DFT results

N substituting for O near the a-Al₂O₃/a-InGa₃Zn₂O₈ interface, a-InGa₃Zn₂O₈ side, 1.1 Å from interface 1, local coordination 2 Ga + 1 In; TASK (remark: one site in one model; a metastable level in HSE06; includes a wider rearrangement of the stack; not converged with the cell's size; the same calculation in HSE06 missed its lab check); (+2/+1) charge transition level above the VBM of amorphous InGa₃Zn₂O₈ 1.43 eV; (+1/0) charge transition level above the VBM of amorphous InGa₃Zn₂O₈ 1.15 eV